K$_{2}$NaInBr$_{4}$ (space group P2/m, monoclinic) was studied in HSE06, where its calculated energy band gap equals 3.63 eV. Within r2SCAN+rVV10, double perovskite Cs$_{2}$CuSbBr$_{6}$ is found to have a ΔE(VB1–VB2) of 0.55 eV. Pd$_{4}$PtSn (space group Cmmm, orthorhombic) was studied in r2SCAN, where its per-atom electron population of the occupied Sn(5p) states equals 2.4 and its centroid of the occupied Sn 5p PDOS (E$_{F}$ = 0) equals -4.59 eV. Within r2SCAN, LiTmSiO4 (space group Pnma) is found to have a CBM effective mass of 0.54 m0. Bi$_{2}$O$_{3}$ (bismuth trioxide) (space group P1, triclinic) was studied in r2SCAN, where its per-atom electron population of the occupied Bi(6s) states equals 1.7, its centre of gravity of the occupied Bi 6s states with respect to the top of the valence band equals -8.42 eV, its per-atom electron population of the occupied Bi(6p) states equals 1.4, its centre of gravity of the occupied Bi 6p states with respect to the top of the valence band equals -3.54 eV, its per-atom electron population of the occupied O(2p) states equals 5.0 and its centre of gravity of the occupied O 2p states with respect to the top of the valence band equals -2.56 eV. Au$_{3}$Sb$_{2}$ (space group R-3m, rhombohedral) was studied in r2SCAN, where its bulk resistivity times mean free path along the axis where the product is largest equals 11.1 ×10⁻¹⁶ Ω m². Within r2SCAN, V$_{12}$Au$_{3}$Si (space group Pmmm, orthorhombic) is found to have a shortest V–V distance of 2.28 Å, a shortest V–Si bond length of 2.59 Å and a shortest V–Au bond length of 2.69 Å. PmGdV$_{2}$O$_{8}$ (space group I-4m2, tetragonal) was studied in r2SCAN (remark: 4f levels left out), where its distance to the convex hull equals 1 meV atom⁻¹, its ρ$_{calc}$ equals 5.26 g cm⁻³ and its net magnetisation (Pm-4f moments not included) equals 7 μB per formula unit. Within r2SCAN, Sm3Co11B4 (space group P6/mmm) is found to have an average volume per atom of 12.0 A^3/atom. The Mössbauer hyperfine parameters of 119Sn in TiFeRhSn (space group F-43m, cubic) was studied in r2SCAN, where its tin isomer shift referenced to SnO$_{2}$ or CaSnO$_{3}$ equals 1.22 mm/s, its Mössbauer quadrupole splitting of tin equals -0.05 mm/s, its electric field gradient V$_{zz}$ at Sn equals 0.62 ×10²¹ V/m² and its Sn-site field-gradient asymmetry parameter equals 0.00. Mn$_{11}$Si$_{5}$ (space group Pm-3m, cubic) was studied in r2SCAN (remark: metallic, and in good metals electrons carry most of the heat), where its Pugh ratio (K/G) equals 2.12, its longitudinal acoustic velocity equals 7.07 km/s, its shear-wave speed c$_{s}$ equals 3.80 km/s, its v$_{m}$ equals 4.24 km/s, its T$_{Debye}$ equals 566 K and its amorphous limit of the lattice thermal conductivity equals 1.6 W m⁻¹ K⁻¹. Within r2SCAN, LaAg2In (space group Fm-3m) is found to have an unscreened Drude plasma frequency ħω_p of 4.21 eV, a lowest plasmon energy ħω_pl of 11.38 eV, a localized surface plasmon resonance quality factor −ε$_{1}$/ε$_{2}$ at 633 nm of 0.81, a percentage of solar radiation absorbed by an opaque slab of 41 %, a VLT (10 nm film) of 40 % and an interband ε$_{2}$ averaged over 800–2500 nm of 34. CoUS$_{3}$ (space group Pnma, orthorhombic) was studied in r2SCAN, where its shortest Co–S bond length equals 2.31 Å and its shortest U–S bond length equals 2.69 Å. V$_{2}$CrSi (space group P4$_{2}$/mmc, tetragonal) was studied in r2SCAN, where its partial DOS of V 3d states at E$_{F}$ per eV and V atom equals 0.67, its partial DOS of Cr 3d states at E$_{F}$ per eV and Cr atom equals 0.52 and its partial DOS of Si 3p states at E$_{F}$ per eV and Si atom equals 0.065. La2MgCu3Ge4 (space group P-4m2) was studied in r2SCAN, where its shear modulus equals 48.1 GPa, its Young's modulus E equals 122 GPa, its ν equals 0.27, its ρ$_{calc}$ equals 6.82 g cm⁻³, its incompressibility K equals 88.7 GPa and its universal anisotropy index (5G_V/G$_{R}$ + K$_{V}$/K$_{R}$ − 6) equals 0.46. Within r2SCAN, Cd$_{3}$O$_{2}$ (space group Cc, monoclinic) is found to have an E$_{form}$ of -0.92 eV atom⁻¹.